Within rev-vdW-DF2, MoSeTe (P63mc) is found to have a lattice constant a of 3.418 Å, a lattice constant c of 13.50 Å, a density of 7.356 g/cm³, a mean distance to the nearest neighbour of 2.610 Å and a mean spacing of the layers of 6.748 Å.
The Cu_Zn defect (site 1 of 3) in Cd5Zn3Se6Te2 (No. 160) (1 in 9) was studied in LDA (remark: doubtful), where its net spin moment of the cell equals 0.282 μB and its largest spin moment on one atom equals 0.047 μB.
Zn substituting for Al in CuAlSSe (Cc) (1 in 10) was studied in HSE, where its calculated widest gap near the Fermi level equals 2.586 eV and its calculated gap between filled and empty levels equals 0.000 eV.
Within HSE, the neutral V_Te defect (next to 3 Cd and 1 Hg) in Cd5HgSe4Te2 (No. 8) (36-atom cell) is found to have a calculated widest gap near the Fermi level of 1.464 eV and a calculated gap between filled and empty levels of 1.464 eV.
The (100) surface of Hf2Ti2BiSb (No. 107) (5.9 Å film) was studied in HSE, where its density of states within about 0.2 eV of the Fermi level equals 0.830 states/eV per atom.
Within GGA-PBEsol, the (110) surface of CoNi4Al5 (C2/m) (7.6 Å film) is found to have a surface energy of 2.13 J/m².
Within HSE12s, the (010) surface of GeSiCSn (No. 25) (9.4 Å film) is found to have a calculated band gap of 0.00 eV.
Within HSE12s, ScZr2Au6 (C2/m) is found to have a calculated band gap of 0.00 eV.